Calculated properties

PBEsol ΔSCF on r2SCAN+rVV10 geometries gives an N atom (in C8H25N4Zr; bonded to 2 C and Zr; one of 2 alike) of reacted Zr(NMe2)4 (turned into C8H25N4Zr (with H from the slab, on Hf and O)) on amorphous HfO2 with 6.7 OH per nm² (coverage 0.84 per nm²) (remark: its lab check passed, but had no case like this; one small patch, and a learned potential made the glass; other products may be lower) a core-level N 1s binding energy (from the vacuum level of the adsorbate-free surface, calibrated to one measured line) of 402.55 eV. PBEsol ΔSCF on r2SCAN+rVV10 geometries gives a surface N atom (bonded to 3 H and Si; donating an H bond to N, donating an H bond to O, donating an H bond to S; level with the adsorbate-free surface's top heavy atom) beside reacted MeSO3H (split into CH3O3S (with no bond to the surface) and H (on N)) on β-Si3N4 (0001) facet functionalized with NH2 at 6.0/nm² and NH at 6.0/nm² (coverage 0.67 × 10¹⁴ cm⁻²) (remark: its lab check passed, but had no case like this; other products may be lower) a core-level N 1s binding energy (from the vacuum level of the adsorbate-free surface, calibrated to one measured line) of 404.23 eV and a core-level N 1s binding-energy shift (relative to the substrate's own line) of 3.68 eV. r2SCAN ΔSCF on r2SCAN+rVV10 geometries gives an N atom (in C4H13N2Sn; bonded to 2 C and Sn; accepting an H bond from O; one of 2 alike) of the adsorbed product of the step O-Sn(NMe2)3* → O-SnH(NMe2)2* + MeN=CH2 (earlier: Sn(NMe2)4 binds at O-H and loses NMe2 as HNMe2) on α-cristobalite SiO2(101) slab with single (Q3) silanols at a coverage of 4.9 nm⁻² (coverage 0.61 × 10¹⁴ cm⁻²) (remark: its lab check passed, but had no case like this; the product may have lower forms) a core-level N 1s binding energy (from the vacuum level of the adsorbate-free surface, calibrated to one measured line) of 404.49 eV. RPBE ΔSCF on r2SCAN+rVV10 geometries predicts that an N atom (bonded to 2 C and Sn, and to Al of the surface; N-C 1.47 Å, N-Sn 2.45 Å, N-surface Al 1.98 Å; one of 2 alike) of intact adsorbed Sn(NMe2)4 on bare NiAl(110) (coverage 1.08 per nm²) (remark: its lab check passed, but had no case like this; partly dissociated, with a bond stretched by over 18%) has a core-level N 1s binding energy (from the Fermi level, calibrated to one measured line) of 397.93 eV. RPBE ΔSCF on r2SCAN+rVV10 geometries gives a surface N atom (bonded to 5 Ti, and to Al of the adsorbate; 0.1 Å above the adsorbate-free surface's top heavy atom) beside intact adsorbed AlMe2(OiPr) on pristine TiN (100) facet (coverage 0.86 × 10¹⁴ cm⁻²) (remark: its lab check passed, but had no case like this) a core-level N 1s binding energy (from the Fermi level, calibrated to one measured line) of 397.13 eV and a core-level N 1s binding-energy shift (relative to the substrate's own line) of -0.09 eV. r2SCAN ΔSCF on r2SCAN+rVV10 geometries gives an N atom (in C2H6N; bonded to 2 C, and to Si of the surface) of reacted SiH3(NMe2) (split into SiH3 (on Si) and C2H6N (on Si)) on bare Si(100) slab with p(2×2) dimer buckling (coverage 0.85 × 10¹⁴ cm⁻²) (remark: its lab check passed, but had no case like this; other products may be lower) a core-level N 1s binding energy (from the vacuum level of the adsorbate-free surface, calibrated to one measured line) of 403.24 eV. PBEsol ΔSCF on r2SCAN+rVV10 geometries predicts that an N atom (in C6H14NSi; bonded to 2 C and Si) of reacted SiH3(NiPr2) (split into C6H14NSi (on O and Ru) and 3 × H (on Ru)) on Ru(0001) slab with an ordered (2×2) overlayer of O adatoms in threefold hcp positions (¼ monolayer) (coverage 0.99 × 10¹⁴ cm⁻²) (remark: its lab check passed, but had no case like this; other products may be lower) has a core-level N 1s binding energy (from the Fermi level, calibrated to one measured line) of 397.79 eV. r2SCAN ΔSCF on r2SCAN+rVV10 geometries gives an N atom (in H3N2; bonded to 2 H and N, and to Ir of the surface) of the adsorbed product of the step N2H4 → NHNH2* + H* (N2H4 dissociates at a bond to H) on bare Ir(111) surface (coverage 0.98 × 10¹⁴ cm⁻²) (remark: the product may have lower forms) a core-level N 1s binding energy (from the Fermi level, calibrated to one measured line) of 400.76 eV. HSE06 ΔSCF on r2SCAN+rVV10 geometries gives an N atom (bonded to 2 H and N, and to Zn of the surface; donating an H bond to O; one of 2 alike) of intact adsorbed N2H4 on bare, unpassivated amorphous InGaZnO4 (coverage 0.86 × 10¹⁴ cm⁻²) (remark: its lab check passed, but had no case like this; one small patch, and a learned potential made the glass) a core-level N 1s binding energy (from the vacuum level of the adsorbate-free surface, calibrated to one measured line) of 407.69 eV. HSE06 ΔSCF on r2SCAN+rVV10 geometries gives an N atom (bonded to 2 N, and to Al of the surface) of intact adsorbed benzotriazole on clean α-Al2O3(0001) (coverage 0.73 × 10¹⁴ cm⁻²) (remark: its lab check passed, but had no case like this) a core-level N 1s binding energy (from the vacuum level of the adsorbate-free surface, calibrated to one measured line) of 406.43 eV. PBEsol ΔSCF on r2SCAN+rVV10 geometries gives an N atom (in C2H6N; bonded to 2 C, and to Zr of the surface) of reacted Zr(NMe2)4 (split into C6H18N3Zr (on O and Zr) and C2H6N (on Zr)) on bare monoclinic ZrO2(-111) (coverage 0.75 per nm²) (remark: its lab check passed, but had no case like this; other products may be lower) a core-level N 1s binding energy (from the vacuum level of the adsorbate-free surface, calibrated to one measured line) of 402.39 eV. PBEsol ΔSCF on r2SCAN+rVV10 geometries gives an N atom (bonded to 2 C and Zr, and to Si of the surface; one of 3 alike) of intact adsorbed Zr(NEtMe)4 on bare CoSi2(111), ending in a Si-Co-Si trilayer (coverage 0.91 per nm²) (remark: its lab check passed, but had no case like this) a core-level N 1s binding energy (from the Fermi level, calibrated to one measured line) of 398.98 eV. PBEsol ΔSCF on r2SCAN+rVV10 geometries predicts that the AlN(10-10) surface with every topmost Al capped by one OH and every topmost N by one H (remark: its lab check passed, but had no case like this; the surface is metastable, as it has a lower form) has a core-level N 1s binding energy (interior line, about 6 Å deep, from the vacuum level, calibrated to one measured line) of 401.87 eV. RPBE ΔSCF on r2SCAN+rVV10 geometries gives an N atom (bonded to 2 C and Sn; one of 2 alike) of intact adsorbed Sn(NMe2)4 on bare Rh(111) surface (coverage 1.01 × 10¹⁴ cm⁻²) (remark: its lab check passed, but had no case like this; partly dissociated, with a bond stretched by over 18%; at best metastable, as a reacted form is lower) a core-level N 1s binding energy (from the Fermi level, calibrated to one measured line) of 397.19 eV. r2SCAN ΔSCF on r2SCAN+rVV10 geometries predicts that an N atom (in C3H8N; bonded to 2 C, and to 2 Zn of the surface) of the adsorbed product of the step Hf(NEtMe)4 → Hf(NEtMe)3* + NEtMe* on bare wurtzite ZnO(10-10) (coverage 0.75 per nm²) (remark: its lab check passed, but had no case like this; the product may have lower forms) has a core-level N 1s binding energy (from the vacuum level of the adsorbate-free surface, calibrated to one measured line) of 402.86 eV. RPBE ΔSCF on r2SCAN+rVV10 geometries gives an N atom (in C11H22HfN3; bonded to 2 C and Hf; one of 2 alike) of reacted HfCp(NMe2)3 (split into C11H22HfN3 (on Al and Ru) and H (on Ru)) on pristine RuAl (110) facet (coverage 1.00 × 10¹⁴ cm⁻²) (remark: its lab check passed, but had no case like this; other products may be lower; the hole is probably overscreened in this small cell) a core-level N 1s binding energy (from the Fermi level, calibrated to one measured line) of 397.86 eV. PBEsol ΔSCF on r2SCAN+rVV10 geometries predicts that a surface N atom (bonded to H and 3 Ga; level with the adsorbate-free surface's top heavy atom) beside reacted H2S (split into SH (on Ga) and H (on N)) on pristine GaN (10-10) facet (coverage 1.01 × 10¹⁴ cm⁻²) (remark: its lab check passed, but had no case like this; other products may be lower) has a core-level N 1s binding energy (from the vacuum level of the adsorbate-free surface, calibrated to one measured line) of 402.91 eV and a core-level N 1s binding-energy shift (relative to the substrate's own line) of 0.83 eV. r2SCAN ΔSCF on r2SCAN+rVV10 geometries gives an N atom (in C2H6N; bonded to 2 C, and to 2 Cu of the surface) of the adsorbed product of the step SiMe3(NMe2) → SiMe3* + NMe2* on bare Cu(100) surface (coverage 0.99 × 10¹⁴ cm⁻²) (remark: its lab check passed, but had no case like this; the product may have lower forms) a core-level N 1s binding energy (from the Fermi level, calibrated to one measured line) of 397.73 eV. PBEsol ΔSCF on r2SCAN+rVV10 geometries gives an N atom (bonded to 3 F, and to Ni of the surface) of intact adsorbed NF3 on clean NiSi(010) (Pnma setting, b the shortest axis) (coverage 0.89 × 10¹⁴ cm⁻²) (remark: its lab check passed, but had no case like this; the thin slab distorts; the surface is metastable, as it has a lower form; at best metastable, as a reacted form is lower) a core-level N 1s binding energy (from the Fermi level, calibrated to one measured line) of 405.17 eV. HSE06 ΔSCF on r2SCAN+rVV10 geometries predicts that an N atom (in C6H18HfN3; bonded to 2 C and Hf, and to Ti of the surface; one of 2 alike) of the adsorbed product of the step Hf(NMe2)4 → Hf(NMe2)3* + NMe2* on clean anatase TiO2(101) (coverage 0.86 × 10¹⁴ cm⁻²) (remark: its lab check passed, but had no case like this; the product may have lower forms) has a core-level N 1s binding energy (from the vacuum level of the adsorbate-free surface, calibrated to one measured line) of 403.58 eV. HSE06 ΔSCF on r2SCAN+rVV10 geometries gives an N atom (in C2H6N; bonded to 2 C, and to Ge of the surface) of the adsorbed product of the step Hf(NMe2)4 → Hf(NMe2)3* + NMe2* on bare Ge(100), with buckled dimers (p(2×2)) (coverage 0.78 per nm²) (remark: its lab check passed, but had no case like this; the product may have lower forms) a core-level N 1s binding energy (from the vacuum level of the adsorbate-free surface, calibrated to one measured line) of 402.54 eV. PBEsol ΔSCF on r2SCAN+rVV10 geometries gives an N atom (bonded to 2 C and Si) of intact adsorbed SiH3(NiPr2) on pristine MgO (100) facet (coverage 0.71 × 10¹⁴ cm⁻²) (remark: its lab check passed, but had no case like this) a core-level N 1s binding energy (from the vacuum level of the adsorbate-free surface, calibrated to one measured line) of 402.50 eV.